r2SCAN predicts that heavily beryllium-doped SiGe (F-43m, 1.5×10²¹ dopant atoms/cm³ on 6.25% of the germanium sites) (ordered alloy, neutral dopants in a periodic supercell, undoped r2SCAN lattice parameters, without SOC) (remark: not checked against measurements) has an energy of the L-point electron valley measured from the conduction-band edge, without doping of 0.421 eV and a conduction valley shift (EL − Ec)_doped − (EL − Ec)_undoped of 0.042 eV.